{"formula": "D019 Ti3In", "xc": "N12-SX", "DOS within ~0.4 eV of EF [states/eV per atom]": 0.690}
{"formula": "Ti5Cu2Al3", "sg": "No. 2", "case": "neutral missing copper atom, 30-atom supercell", "xc": "rev-vdW-DF2", "DOS within ~0.4 eV of EF [states/eV per atom]": 0.971}
{"formula": "Fe5SbAs3", "sg": "Imm2", "xc": "r²SCAN", "DOS within ~0.4 eV of EF [states/eV per atom]": 0.644, "spin polarization P close to the Fermi level [%]": -38.17, "largest single-site spin moment (m_max) [μB]": 2.841, "ΔE_mix vs. Imm2 Fe5Sb4 and Imm2 Fe5As4 [meV atom⁻¹]": 20.51}
{"formula": "La4IrPdTe2", "sg": "No. 10", "case": "neutral tellurium antisite on the iridium site, 32-atom supercell", "xc": "PBEsol", "DOS within ~0.4 eV of EF [states/eV per atom]": 0.658}
{"formula": "TaCrGaC", "sg": "No. 164", "case": "germanium replacing carbon (next to 6 Cr), sublattice concentration 1/8", "xc": "HSE06", "remark": "doubtful: the cells may be in different spin or electronic states, so their differences needn't come from the stated change", "DOS within ~0.4 eV of EF [states/eV per atom]": 0.269}
{"formula": "PdNiGe", "sg": "No. 129", "case": "neutral germanium antisite on the palladium site, 24-atom supercell", "xc": "PBEsol", "DOS within ~0.4 eV of EF [states/eV per atom]": 0.366}
{"formula": "BaRh2SnAs", "sg": "I4mm", "case": "P substituting for As, 1 in 5", "xc": "r2SCAN+SOC", "DOS within ~0.4 eV of EF [states/eV per atom]": 0.461}
{"formula": "Ag12In3Sn", "sg": "No. 69", "xc": "PBEsol", "DOS within ~0.4 eV of EF [states/eV per atom]": 0.300}
{"formula": "Hf4SeS", "sg": "P-6m2", "case": "neutral Se-on-S antisite, 24-atom cell", "xc": "MVS", "DOS within ~0.4 eV of EF [states/eV per atom]": 0.402}
{"formula": "TaNi7As2", "sg": "No. 139", "xc": "r²SCAN", "DOS within ~0.4 eV of EF [states/eV per atom]": 0.663}
{"formula": "MgFe3C", "sg": "Pm-3m", "case": "neutral Fe vacancy, 35-atom cell", "xc": "r²SCAN", "DOS within ~0.4 eV of EF [states/eV per atom]": 0.716, "spin polarization P close to the Fermi level [%]": -54.11, "net spin magnetization integrated over the cell [μB]": 47.18, "largest single-site spin moment (m_max) [μB]": 2.532}
{"formula": "Ca2Pt3Sn", "sg": "R-3m", "case": "Pd substituting for Pt, 1 in 12", "xc": "r²SCAN", "DOS within ~0.4 eV of EF [states/eV per atom]": 0.418}
{"formula": "HfZr6C2N5", "sg": "No. 44", "case": "oxygen replacing carbon (next to 2 Hf and 4 Zr), sublattice concentration 1/4", "xc": "AM05", "DOS within ~0.4 eV of EF [states/eV per atom]": 0.287}
{"formula": "Zr3Mo3N4", "sg": "No. 155", "case": "neutral interstitial hydrogen atom, 40-atom supercell", "xc": "r²SCAN", "DOS within ~0.4 eV of EF [states/eV per atom]": 0.479}
{"formula": "VCoSi", "sg": "No. 62", "xc": "HSE06", "DOS within ~0.4 eV of EF [states/eV per atom]": 0.250}
{"formula": "MgTiPt6", "sg": "No. 123", "xc": "HSE06", "DOS within ~0.4 eV of EF [states/eV per atom]": 0.470}
{"formula": "V2AlN", "sg": "No. 166", "xc": "HSE06", "DOS within ~0.4 eV of EF [states/eV per atom]": 0.638}
{"formula": "Ge2SbS3", "sg": "No. 2", "case": "neutral missing antimony atom, 36-atom supercell", "xc": "r2SCAN+rVV10", "DOS within ~0.4 eV of EF [states/eV per atom]": 0.198}
{"formula": "Cd5STeSe3", "sg": "No. 8", "xc": "PBEsol", "DOS within ~0.4 eV of EF [states/eV per atom]": 0.311}
{"formula": "Mn3Al10", "sg": "P63/mmc", "case": "Fe substituting for Mn, 1 in 6", "xc": "PBEsol", "DOS within ~0.4 eV of EF [states/eV per atom]": 0.507, "spin polarization P close to the Fermi level [%]": 4.16, "net spin magnetization integrated over the cell [μB]": 4.803, "largest single-site spin moment (m_max) [μB]": 1.105}
{"formula": "RuCoNi2Al4", "sg": "No. 123", "case": "indium replacing ruthenium, sublattice concentration 1/4", "xc": "OFR2", "DOS within ~0.4 eV of EF [states/eV per atom]": 0.434, "spin polarization P close to the Fermi level [%]": -4.80, "net spin magnetization integrated over the cell [μB]": 3.425, "largest single-site spin moment (m_max) [μB]": 0.838}
{"formula": "SnSi4C3Ge2", "sg": "No. 156", "case": "arsenic replacing carbon (next to 1 Si), sublattice concentration 1/9", "xc": "GFN1-xTB (tight binding)", "DOS within ~0.4 eV of EF [states/eV per atom]": 0.211}
{"formula": "Ta7PbW8", "sg": "C2/m", "case": "close pair", "xc": "r2SCAN+SOC", "DOS within ~0.4 eV of EF [states/eV per atom]": 0.594}
{"formula": "Ni4AuS8", "sg": "No. 216", "case": "indium replacing gold, sublattice concentration 1/4", "xc": "HISS", "DOS within ~0.4 eV of EF [states/eV per atom]": 0.377}
{"formula": "Nb3VRu4", "sg": "No. 123", "xc": "r²SCAN", "DOS within ~0.4 eV of EF [states/eV per atom]": 0.859}
{"formula": "TaTi6Nb5Al12", "sg": "No. 107", "xc": "HSE06", "DOS within ~0.4 eV of EF [states/eV per atom]": 0.473}
{"formula": "SnHfNb2S8", "sg": "No. 10", "xc": "HSE06+D3(BJ)", "DOS within ~0.4 eV of EF [states/eV per atom]": 0.333}
{"formula": "TiRh2Ni", "sg": "No. 123", "xc": "r²SCAN", "DOS within ~0.4 eV of EF [states/eV per atom]": 0.874}
{"formula": "RuAl5", "sg": "No. 140", "case": "neutral interstitial aluminum, 24-atom supercell", "xc": "LDA", "DOS within ~0.4 eV of EF [states/eV per atom]": 0.406}
{"formula": "La2BiTe", "sg": "No. 166", "xc": "rev-vdW-DF2", "DOS within ~0.4 eV of EF [states/eV per atom]": 0.530}
{"formula": "triclinic CuWO4", "sg": "P-1", "case": "Te substituting for Cu, 1 in 4", "xc": "PBEsol", "remark": "not the ground state", "DOS within ~0.4 eV of EF [states/eV per atom]": 0.293, "spin polarization P close to the Fermi level [%]": -51.51, "net spin magnetization integrated over the cell [μB]": 1, "largest single-site spin moment (m_max) [μB]": 0.311}
{"formula": "W4TeS7", "sg": "No. 6", "xc": "HSE06+D3(BJ)", "DOS within ~0.4 eV of EF [states/eV per atom]": 0.146, "ΔE_mix vs. Pmn21 WTe2 and Pmn21 WS2 [meV atom⁻¹]": -11.02}